Calculated properties

A C atom (bonded to 3 H and N; one of 2 alike) of intact adsorbed (3-dimethylaminopropyl)dimethylindium on a-InGaZnO₄ with OH coverage of 6.9 nm⁻² (coverage 0.86 per nm²) was studied in r2SCAN on r2SCAN+rVV10 geometries (remark: one small patch, and a learned potential made the glass; the surface is metastable, as it has a lower form; partly dissociated, with a bond stretched by over 18%; a bond of the surface opens), where its ground-state Bader charge of C equals 0.31 e, its Bader atomic charge q(C) in the core-hole final state, hole charge counted equals -0.83 e, its core-hole-induced increase in the adsorbate's Bader electron count (overestimates CT) equals 0.11 and its full span of initial-state C 1s XPS shifts within the set of like atoms (highest − lowest) equals 0.22 eV. Within r2SCAN on r2SCAN+rVV10 geometries, one Xe atom in normal-density amorphous SiO₂ generated by bond switching (remark: not checked against measurements; the glass is a bond-switching model) is found to have a median Ea for permeation (highest transition state on the easiest route through the glass vs. the free gas, n = 5 cells) of 2.88 eV and a median migration energy Em of 5 model cells (deepest site to the peak of the lowest-barrier path across the glass) of 2.75 eV. In_Hf-Sc_Hf in monoclinic hafnium oxide (space group P2₁/c) (charge -1, spin 1/2, about C1 symmetry, nucleus: Hf with 7 O at 2.05 to 2.25 Å, 2.1 Å from the atom with the most spin) was studied in DD-PBE0 on HSE06 geometries (remark: a lower, rearranged state exists), where its integrated spin magnetization in the atom's Voronoi volume equals -0.009 electrons. The etch step *RuO + *F → RuOF(g) (the Ru is an adatom, and takes F from the terrace) on Ru(10-10) with 1.1 F per nm² on its terrace (0.92 nm² cell) was studied in transition-state theory on r2SCAN+rVV10 (remark: not checked against measurements; its electronic state is in doubt; r2SCAN+rVV10's magnetism here may be an artefact; the products lie above the transition state), where its log10 of the rate constant of the barrier-crossing step at 25 °C, with k in s⁻¹ equals 7.0, its log10 of the rate constant of the barrier-crossing step at 250 °C, with k in s⁻¹ equals 9.5 and its log10 of the rate constant of the barrier-crossing step at 600 °C, with k in s⁻¹ equals 10.8. Within HSE06-D3(BJ)//r2SCAN+rVV10, the ligand transfer F* + HI → I* + HF, which hands I to a top Al atom (originally bonded to 2 O and 2 F) on fluorinated α-Al₂O₃(0001), θ(F) = 10.2 nm⁻² (1.37 nm² cell) (remark: r2SCAN+rVV10 missed its lab check on barriers; a lower path may exist; a more strongly bound state lies off this path; the starting site has a lower form) is found to have an overall activation energy with desorption included, taken as the largest climb from any state to a later one of 0.43 eV. Mg on Si's site next to interstitial F in 4H-SiC (space group P63mc) (on the quasi-cubic site of Si, net spin 1 μB at charge 0 and 0 μB at charge -1) was studied in HSE (remark: such values missed their lab check), where its E_rel (q = 0, from the q = -1 geometry) equals 0.43 eV, its SHR in charge state 0, from the geometry of charge state -1 equals 12, its energy of the effective phonon mode at charge 0, 1D configuration coordinate for the 0/-1 transition equals 30 meV, its E_rel (q = -1, from the q = 0 geometry) equals 0.49 eV, its SHR in charge state -1, from the geometry of charge state 0 equals 16 and its energy of the effective phonon mode at charge -1, 1D configuration coordinate for the 0/-1 transition equals 26 meV. An O atom (bonded to 1 In and 2 Ga; 2.94 Å from the defect) at an O vacancy with one H 2.2 Å away (charge -1; as H on metal; the missing O was bonded to 3 Ga; the metals nearest to the vacant site are Ga at 1.5 Å, Ga at 1.6 Å, Ga at 2.2 Å, In at 3.2 Å and Ga at 3.4 Å) in amorphous indium gallium oxide with an atomic In:Ga ratio of 1:5 was studied in HSE06 on r2SCAN geometries (remark: such values missed their lab check; a learned potential made the glass; metals trap two of the electrons, and in HSE06 such forms are almost never as stable as charge +1; the sign means little, as η is near 1), where its oxygen-17 quadrupolar coupling C_Q equals 5.59 MHz. Hf_Al-Sc_Al in aluminum nitride (charge -1, spin 1, about Cs symmetry, nucleus: Al with 4 N at 1.84 to 1.89 Å, 3.24 Å from the atom with the most spin, mean of 2 alike) was studied in r2SCAN on HSE06 geometries (remark: the isotropic part lacks core polarization), where its isotropic hyperfine parameter a for ²⁷Al equals 16.3 MHz and its ²⁷Al dipolar hyperfine coupling b (A∥ = a_iso + 2b) equals 0.90 MHz. An ordered monolayer of the carboxylic acid C5H10O2 (R-COOH → RCOO* + ½ H2, R = butyl) on (111) face of bare platinum (4.28 molecules per nm², 2 per cell) was studied in rev-vdW-DF2 (remark: this kind of calculation missed its lab check; such changes were mostly too negative), where its change in work function after coating (Δφ) equals -1.93 eV. A Ni_Mg center in ordered Mg₀.₁₂₅Zn₀.₈₇₅Se (space group F4̄3m) (an ordered alloy) was studied in r2SCAN with HSE06 band edges (remark: this method missed its lab check on levels), where its ZPL (h⁺ capture at q = -1) equals 1.97 eV, its Franck-Condon shift dFC for capture of a hole by a center of charge -1 equals 0.19 eV, its mean energy of the phonons coupled to hole capture by a centre of charge -1 equals 23 meV, its lower bound on the electron–phonon coupling strength (Huang–Rhys S) for hole capture at defect charge -1 equals 8.3, its classical NMP hole-capture barrier (initial charge state -1) equals 4.16 eV and its emission linewidth at 300 K for hole capture by the -1 charge state equals 0.24 eV. A substrate-free layer, 0.44 nm thick, parallel to the (110) plane of Al₃Ru₂ (space group I4/mmm) (2 atomic layers, 300 K, current along [1-1-1]) was studied in RPBE on rescaled r2SCAN geometries (remark: not checked against measurements; functionals differ widely on its moments), where its G_ball/W equals 3.23 G₀/nm, its ballistic conductance per unit area equals 0.568 ×10¹⁵ S/m², its ratio of ballistic conductance per cross-sectional area to that of the bulk equals 1.77 and its ratio of electrical conductivity to that of the bulk for a common constant relaxation time equals 1.33. Within HSE06 ΔSCF on r2SCAN+rVV10 geometries, an O atom (bonded to C; one of 2 alike) of intact adsorbed tricarbonyl(1,3-cyclohexadiene)ruthenium on hydroxylated monoclinic ZrO₂(1̄11) surface (4.5 bridging OH/nm²) (coverage 0.75 per nm²) (remark: not checked against measurements) is found to have a core-level O 1s binding-energy shift (relative to O bonded to C in gaseous Ru(chd)(CO)3) of -0.37 eV. Within GGA-PBEsol, an Au_In center in c-indium oxide (S6-symmetric In site, neutral) is found to have an on-site spring constant k_min of gold in the most compliant direction of 11.9 eV/Å², a middle eigenvalue of the on-site force-constant matrix of Au of 30.8 eV/Å² and a largest eigenvalue of the on-site force-constant matrix of Au of 34.3 eV/Å². In on Si's site next to S on Si's site in diamond cubic Si (space group Fd-3m) (charge 0, spin 1/2, about C3v symmetry, nucleus: Si with 4 Si at 2.35 to 2.37 Å, 3.76 Å from the atom with the most spin, mean of 6 alike) was studied in DD-PBE0 on HSE06 geometries (remark: probably depends on the cell's size), where its integrated spin magnetization in the atom's Voronoi volume equals 0.015 electrons. Within r²SCAN, an O vacancy with added NH near the interface of orthorhombic Hf0.5Zr0.5O2(100) on amorphous Al2O3 (0.7 Å into the amorphous Al2O3 from interface 1) (remark: one site in one model; the same calculation in HSE06 missed its lab check) is found to have an ε(+2/+1) above the valence band of orthorhombic-phase Hf₀.₅Zr₀.₅O₂ of 0.76 eV and an ε(+1/0) above the valence band of orthorhombic-phase Hf₀.₅Zr₀.₅O₂ of 1.34 eV. A substrate-free layer, 0.71 nm thick, parallel to the (111) plane of silver (space group Fm3̄m) (3 atomic layers, with 6.9 F atoms/nm² adsorbed in an ordered layer on the top face) was studied in RPBE on rescaled r2SCAN geometries (remark: not checked against measurements), where its E_ads per F atom (vs. ½ F₂, negative = exothermic, ZPE excluded) equals -2.21 eV. the reaction RhCl3* → RhCl2* + Cl* on Rh(111) precovered with 11.9 H per nm² (1.01 nm² cell) was studied in RPBE//rev-vdW-DF2, where its energy barrier for the surface reaction from the adsorbed initial state equals 0.25 eV and its transition-state level on the energy profile, with the gas-phase reactant as zero equals -1.61 eV. Within r2SCAN-D4/SMD//B3LYP-D4, the aqueous cleavage of the Si-Si bond of SiF2-Si on an edge of a ten-atom cage cut from silicon and capped with H, as on a (100) face (a cluster model of silicon) by acid hydrolysis with H3O⁺ (3 further explicit waters, etchant at 1 mol/L, associative path) (remark: this method missed its lab check; rough, as its top isn't a saddle; probably too high, as the hydronium must stay beside the bond) is found to have a largest free energy barrier at 25 °C measured from the reactants or any preceding minimum of 133.7 kJ/mol and a lg(k/s⁻¹) per bond from Eyring theory at 25 °C and c(etchant) = 1 mol/L of -10.6. Within rev-vdW-DF2, the reaction Al(CH3)2Cl* → Al(CH3)2* + Cl* on Al-terminated RuAl(100) precovered with 22.3 Ru per nm² (1.07 nm² cell) (remark: the layer has a lower arrangement that the search missed; the program warned about an electronic state; the layer rearranges into a lower form than its reference; the layer is metastable) is found to have a d(Al–Cl) at the transition state for the bond being cleaved of 2.90 Å, a modulus of the imaginary harmonic frequency of the transition structure on a rigid slab of 60 1/cm, a transition-state net Bader charge of the adsorbate of 0.27 e and a ZPE correction to the forward barrier of -0.01 eV. An ordered monolayer of the alcohol C10H5F17O (R-OH → RO* + ½ H2, R = 1H,1H,2H,2H-perfluorodecyl) on (110) face of bare molybdenum (2.38 molecules per nm², 1 per cell) was studied in rev-vdW-DF2 (remark: this kind of calculation missed its lab check; such changes were mostly too negative), where its change in work function after coating (Δφ) equals -0.67 eV. A C atom (in CH3; bonded to 3 H, and to Si and Co of the surface) of reacted InMe3 (split into CH3In (on Co and Si), CH3 (on Co and Si) and CH3 (on Si)) on Si-terminated bare CoSi₂(111) surface (outermost trilayer Si-Co-Si) (coverage 0.91 per nm²) was studied in RPBE ΔSCF on r2SCAN+rVV10 geometries (remark: its lab check passed, but had no case like this; other products may be lower), where its C 1s BE (vs. EF, one-point calibration to experiment) equals 283.93 eV. An O atom (bonded to 1 Ga and 3 Zn; 2.81 Å from the defect) at an O vacancy holding one H (charge +1; as H on metal; the missing O was bonded to 1 Ga and 2 Zn; nearest metals Ga at 1.7 Å, Zn at 1.9 Å, Zn at 2.1 Å, Ga at 3.2 Å and Zn at 3.2 Å) in amorphous Ga-Zn oxide (Ga:Zn = 1:5) was studied in LAK on r2SCAN geometries (remark: such values missed their lab check; a learned potential made the glass), where its oxygen-17 quadrupolar coupling C_Q equals -2.91 MHz. thermal ALD of NiSi on Ni/Si-terminated NiSi(010) (axes b < a < c) from NiCp(NO), then SiH4 (doses: 10 Pa for 2 s then 100 Pa for 10 s, with 5 s purges) was studied in a mean-field microkinetic model on rev-vdW-DF2 (worse than guessing on published processes) (remark: this model missed its lab check; growth from the precursor alone may be false; the model has no sink for the precursor's carbon, so any that stays limits growth; no growth of NiSi, with solid Si3N4 favoured; that may be false, as this functional puts deposition too far uphill), where its net Ni GPC at 100 °C equals 0.00 atoms/nm², its net Si GPC at 100 °C equals 0.00 atoms/nm², its net Ni GPC at 200 °C equals 0.00 atoms/nm², its net Si GPC at 200 °C equals 0.00 atoms/nm², its net Ni GPC at 300 °C equals 0.00 atoms/nm² and its net Si GPC at 300 °C equals 0.00 atoms/nm². Within r2SCAN+rVV10, one triplet O2 molecule in amorphous ZrSiO4 (at one cell's lowest site, centred 2.43 Å from the nearest atom of the undisturbed glass, closest contact O to O 2.44 Å) (remark: not checked against measurements; a learned potential made the glass; the search can miss sites where the gas takes an electron or reacts) is found to have a ΔE_sol (free gas → dissolved state, negative if exothermic) of 0.14 eV and a zero-point correction to the dissolution energy of 0.05 eV. A Ni_Mg center in magnesium oxide (net spin 2 μB at charge 0 and 1 μB at charge -1) was studied in HSE (remark: such barriers missed their lab check, and real ones can be far lower), where its classical barrier to electron trapping by the defect in charge state 0, from configuration-coordinate curves equals 0.02 eV and its electron capture barrier from Marcus theory (initial charge state 0) equals 0.02 eV. a V_O–F complex near the a-Al₂O₃/bixbyite In₂O₃(001) interface (2.4 Å into the bixbyite In2O3 from interface 1) was studied in HSE (remark: one site in one model; not checked against measurements), where its binding energy (positive if bound) relative to interstitial F 7.2 Å into the bixbyite In2O3 (Fermi level at the VBM of bixbyite In2O3) equals 3.10 eV. the reaction Al(iPr-amd)(C2H5)2* → Al(iPr-amd)(C2H5)* + C2H5* on Al-terminated NiAl(100) (iPr-amd: N,N'-diisopropylacetamidinate) was studied in r2SCAN+rVV10//rev-vdW-DF2 (remark: the same calculation in rev-vdW-DF2 missed its lab check), where its transition-state level on the energy profile, with the gas-phase reactant as zero equals -2.08 eV. The ligand transfer F* + In(CH3)3 → CH3* + InF(CH3)2, which hands CH3 to a top Sc atom (originally bonded to 5 F) on ScF₃(100) surface at its five-coordinated site (1.62 nm² cell) was studied in HSE06-D3(BJ)//r2SCAN+rVV10 (remark: not checked against measurements; the product has a lower form), where its reaction energy from the separated reactants to the separated products equals 1.95 eV. Within LC-ωPBE-D3(BJ)/SMD//B3LYP-D4, the aqueous cleavage of the Si-N bond of Si(OH)3-NHSiH3 (a cluster model of silicon nitride) by water (6 further explicit waters, in pure water, associative path) (remark: this method missed its lab check) is found to have a reactant-complex free energy at 25 °C, referenced to the free reactants of 11.6 kJ/mol, a Gibbs free energy change at 25 °C from the separated reactants to transition state 1 (Si-O bond-forming step) of 67.4 kJ/mol, a ΔG(INT) vs. separated reactants (adduct, 25 °C) of 64.2 kJ/mol, a G_rel(TS2) at 25 °C (Si–N bond rupture, isolated reactants = 0) of 70.9 kJ/mol and a G_rel of the product complex (25 °C, reference: infinitely separated reactants) of -15.3 kJ/mol.